Computed values

crystal & functional & remark & n-type barrier height [eV] & p-type barrier height [eV] \\
\hline
hexagonal NiAs (10-10)/cubic InAs (110) & r2SCAN+rVV10 with HSE06 band edges & this method failed a lab check: a barrier's change between two metals on one substrate & -0.266 & 0.557 \\